Simulation summary

At the r2SCAN level, SbSc7 in Fm-3m, #225 shows a reflectance at a wavelength of 450 nm of 52 %, a reflectance at a wavelength of 550 nm of 51 %, a reflectance at a wavelength of 633 nm of 56 % and a reflectance at a wavelength of 650 nm of 55 %.